Computed values

Compound	Symmetry	Method	net magnetic moment μ [μB/atom]
AlCsTe2	C2/c, no. 15	HSE06	0.00
NiO3Sr	Pnma, no. 62	r²SCAN	0.00
Ag2HfSi3O9	P63/m	HSE06	0.00
BaSi(BO3)2	R-3	r2SCAN+rVV10	0.00